With r2SCAN shifted to the HSE06 gap, we obtain for trigonal Ag2MnTi2S6 (P-31m, #162) a refractive index at long wavelengths of 3.62, an electronic permittivity of 13.1, a refractive index at 589 nm of 3.77, a birefringence at long wavelengths of 0.410, a birefringence at 589 nm of 0.612 and an onset of direct absorption at 1 per μm of 1.26 eV.

Calculations on monoclinic Sr2Mn3O8 (C2/m, #12) with r2SCAN+U shifted to the HSE06 gap yield a refractive index at long wavelengths of 2.18, an electronic permittivity of 4.77, a refractive index at 589 nm of 2.28, a birefringence at long wavelengths of 0.177, a birefringence at 589 nm of 0.216 and a Abbe number of 16.